Simulation summary

| crystal | case | theory | remark | result |
|---|---|---|---|---|
| MoOCl2* → MoCl2* + O* on the Si-terminated (10-11) surface of hexagonal MoSi2 | - | RPBE//rev-vdW-DF2 | this method puts whole depositions too far uphill; a bond is so stretched that an adsorbate may be little more than its pieces | reaction energy with each species adsorbed separately -0.04 eV |
| the reaction Al(CH3CH(CH2)CH3)3* + ScBr3* → Al(CH3CH(CH2)CH3)3Br* + ScBr2* on Al/Sc-terminated Al3Sc(111) | - | RPBE//rev-vdW-DF2 | this method puts whole depositions too far uphill | reaction energy with each species adsorbed separately 1.01 eV |
| elementary step SiHI* + * → SiH* + I* on NbSi2(10-12) with Si termination | - | RPBE//rev-vdW-DF2 | not checked against measurements | reaction energy with each species adsorbed separately -0.61 eV |
| CNH2* dissociation to CNH* + H* at the (111) surface of copper | - | rev-vdW-DF2 | not checked against measurements | reaction energy with each species adsorbed separately 0.10 eV |
| surface dissociation step CH3NH2* + * → CH2NH2* + H* on N/Ti-terminated TiN(100) | - | rev-vdW-DF2 | not checked against measurements | reaction energy with each species adsorbed separately 1.09 eV |
| the reaction cyclo[CCHCHCHCH]* → cyclo[CCCHCHCH]* + H* on Si-terminated PtSi(011) (axes b < a < c) | - | optB88-vdW//rev-vdW-DF2 | not checked against measurements | reaction energy with each species adsorbed separately 0.07 eV |
| pristine W(110) | reaction MoCl5 → MoCl4* + Cl* at a full inhibitor layer of 1,3-dimethylimidazol-2-ylidene (bound by IMe → C5H7N2* + ½ H2; 3.4 per nm²), 1.48 nm² cell | optB88-vdW//r²SCAN+rVV10 | not checked against measurements; the inhibitors move aside, over an unknown barrier | energy change of reaction from isolated reactants to adsorbed products -2.98 eV |
| reaction SiCH3* + H* → CH4* + Si* on Ni/Si-terminated NiSi(111) | - | optB88-vdW//rev-vdW-DF2 | not checked against measurements | reaction energy with each species adsorbed separately 0.63 eV |
| otherwise clean Ge(001)-2×1 | reaction Br* + H* → HBr(g) (recombinative desorption) at neighbouring atoms of two dimers in one row (Ge-Br and Ge-H), 2.56 nm² cell | HSE06-D3(BJ)//r²SCAN+rVV10 | not checked against measurements | reaction energy to the separated products 1.94 eV |
| Ir(CH2CHCH2)2* dissociation to Ir(CH2CHCH2)(CH2CCH2)* + H* at the (211) surface of iridium | - | rev-vdW-DF2 | this method puts whole depositions too far uphill | reaction energy with each species adsorbed separately -0.38 eV |
| the reaction AlHBr* → AlH* + Br* on Al-terminated γ-TiAl(110) | - | rev-vdW-DF2 | this method puts whole depositions too far uphill | reaction energy with each species adsorbed separately 0.12 eV |
| a-Al2O3 with a surface OH coverage of 7.2 per nm² | reaction [C4H12NSi]* + Mo(PhEt)2 → [C4H12NSi]Mo(PhEt)* + PhEt (Mo(PhEt)2 = bis(ethylbenzene)molybdenum) at a full inhibitor layer of bis(dimethylamino)dimethylsilane (bound by SiMe2(NMe2)2 + H* → SiC4H12N* + C2H7N; 1.8 per nm²), 1.11 nm² cell | HSE06-D3(BJ)//r²SCAN+rVV10 | not checked against measurements; one patch of a glass that a learned potential made; the slab has a lower form | reaction energy from the separated reactants to the separated products 1.94 eV |
| amorphous HfO2 with 6.7 OH per nm² | reaction O-H* + HfCp(NMe2)3 → O-Hf(C5H5)(NMe2)2* + HNMe2 (HfCp(NMe2)3 = (cyclopentadienyl)tris(dimethylamido)hafnium) at a full inhibitor layer of iodoethane (bound by EtI → C2H5* + I*; 1.7 per nm²), 1.19 nm² cell | rev-vdW-DF2//r²SCAN+rVV10 | not checked against measurements; one patch of a glass that a learned potential made | reaction energy from the separated reactants to the separated products -0.85 eV |
| the reaction CH3N(C)CH2CNCH3* → CH3N(C)CH2CNCH2* + H* on Ni(111) | - | rev-vdW-DF2 | not checked against measurements | reaction energy with each species adsorbed separately 0.43 eV |
| Al(iPr-amd)(CH3)* dissociation on Al/Ni-terminated NiAl(110) (forming Al(CH3)* + iPr-amd*) | iPr-amd: N,N'-diisopropylacetamidinate | rev-vdW-DF2 | this method puts whole depositions too far uphill | reaction energy with each species adsorbed separately 0.42 eV |
| Si(100)-(2×1), with one Cl on each dimer atom | etch step (*Ge)2SiCl2 + Cl(g) → (*Ge)SiCl3 + *Ge• (Cl• breaking the Si-Ge back bond, from the Si side; once the site has reacted with 1 Cl2; Ge in place of two of the site's Si neighbours), 1.18 nm² cell | r²SCAN+rVV10 | not checked against measurements; includes the strain of a crowded layer; the path was followed in a higher electronic state; without the halogen atom's spin-orbit coupling | ΔE from the separated reactants to the product -2.74 eV |